Simulation summary

With GW (G0W0 from LDA), we obtain for BrCl₂K₃ (space group P6̄m2, no. 187) (in the Rb₃Cl₂Br lattice) a calculated smallest direct gap of 6.699 eV.

Calculations on Pb8S2Se3Te3 (space group Pmm2) (+2% uniaxial strain along [001]) with r2SCAN+rVV10 (remark: doubtful) yield a mean electron effective mass of 1.26 electron masses.

Calculations on ordered Ba₀.₅Sr₀.₅RuO₃ (space group Imm2, no. 44) ([010] axis strained uniaxially by +3%) with LAK yield a density of states within about 0.2 eV of the Fermi level of 0.250 states/eV per atom, a spin polarisation near the Fermi level of -93.17 % and a largest spin moment on one atom of 1.375 μB.

With PBE+SOC, we obtain for a sheet of PtSe₂ (in-plane εxx = εyy = +1.5%) a calculated band gap of 1.22 eV.